Computed values

Calculations on Hf2CuZn (Amm2) with DFT-r2SCAN yield a product of resistivity and electron mean free path along the least favourable axis of 21.6 ×10⁻¹⁶ Ω m².
With DFT-r2SCAN, we obtain for Mg2AlSi2 (P4/mbm) a product of resistivity and electron mean free path along the least favourable axis of 15.4 ×10⁻¹⁶ Ω m².
Calculations on Ni2In9 (P2/m) with DFT-r2SCAN yield a product of resistivity and electron mean free path along the least favourable axis of 17.3 ×10⁻¹⁶ Ω m².
With DFT-r2SCAN, we obtain for Ca2Mg3Rh2 (C2/m) a product of resistivity and electron mean free path along the least favourable axis of 20.3 ×10⁻¹⁶ Ω m².
With DFT-r2SCAN, we obtain for Fe5Co6Ga (Immm) a product of resistivity and electron mean free path along the least favourable axis of 15.3 ×10⁻¹⁶ Ω m² and a charge-current spin polarization P_j of 96 %.
Calculations on Hf3Rh5 (Cmmm) with DFT-r2SCAN yield a product of resistivity and electron mean free path along the least favourable axis of 20.4 ×10⁻¹⁶ Ω m².
Calculations on Sr4CdTl3 (I4/mmm) with DFT-r2SCAN yield a product of resistivity and electron mean free path along the least favourable axis of 18.6 ×10⁻¹⁶ Ω m².
Calculations on Nb2PdAu (P4/mmm) with DFT-r2SCAN yield a product of resistivity and electron mean free path along the least favourable axis of 12.0 ×10⁻¹⁶ Ω m².
With DFT-r2SCAN, we obtain for Hf2Cu3 (I4/mmm) a product of resistivity and electron mean free path along the least favourable axis of 39.7 ×10⁻¹⁶ Ω m².
Calculations on Hf2V4Ga3N3 (C2/c) with DFT-r2SCAN yield a product of resistivity and electron mean free path along the least favourable axis of 84.4 ×10⁻¹⁶ Ω m².
With DFT-r2SCAN, we obtain for Zn3Ga (P21/m) a product of resistivity and electron mean free path along the least favourable axis of 15.8 ×10⁻¹⁶ Ω m².
Calculations on V2RhPd2Pt (Pmc21) with DFT-r2SCAN yield a product of resistivity and electron mean free path along the least favourable axis of 38.3 ×10⁻¹⁶ Ω m².
With DFT-r2SCAN, we obtain for Sc2Mg3Ag2Au (P-4m2) a product of resistivity and electron mean free path along the least favourable axis of 16.6 ×10⁻¹⁶ Ω m².
Calculations on La2Pd2In3 (C2/m) with DFT-r2SCAN yield a product of resistivity and electron mean free path along the least favourable axis of 21.4 ×10⁻¹⁶ Ω m².
Calculations on Sc3Mn2RuGe3 (Amm2) with DFT-r2SCAN yield a product of resistivity and electron mean free path along the least favourable axis of 124 ×10⁻¹⁶ Ω m².
With DFT-r2SCAN, we obtain for CaZrAu2Ga2 (P-6m2) a product of resistivity and electron mean free path along the least favourable axis of 25.9 ×10⁻¹⁶ Ω m².
With DFT-r2SCAN, we obtain for Ca2Zn2GeSi (P-6m2) a product of resistivity and electron mean free path along the least favourable axis of 115 ×10⁻¹⁶ Ω m².
With DFT-r2SCAN, we obtain for W2N3 (Cm) a product of resistivity and electron mean free path along the least favourable axis of 319 ×10⁻¹⁶ Ω m².
With DFT-r2SCAN, we obtain for Ag7In2Sn2 (C2/m) a product of resistivity and electron mean free path along the least favourable axis of 16.1 ×10⁻¹⁶ Ω m².
With DFT-r2SCAN, we obtain for Y4Pt2Ag (R-3m) a product of resistivity and electron mean free path along the least favourable axis of 17.0 ×10⁻¹⁶ Ω m².
With DFT-r2SCAN, we obtain for Cr3FeNi12 (P4/mmm) a product of resistivity and electron mean free path along the least favourable axis of 14.3 ×10⁻¹⁶ Ω m² and a charge-current spin polarization P_j of 35 %.
Calculations on HfPd (Cmcm) with DFT-r2SCAN yield a product of resistivity and electron mean free path along the least favourable axis of 18.7 ×10⁻¹⁶ Ω m².
Calculations on TiMnPt6 (P4/mmm) with DFT-r2SCAN yield a product of resistivity and electron mean free path along the least favourable axis of 13.0 ×10⁻¹⁶ Ω m² and a charge-current spin polarization P_j of 4 %.
Calculations on ScTi2GaN (P4/mmm) with DFT-r2SCAN yield a product of resistivity and electron mean free path along the least favourable axis of 16.8 ×10⁻¹⁶ Ω m² and a charge-current spin polarization P_j of -17 %.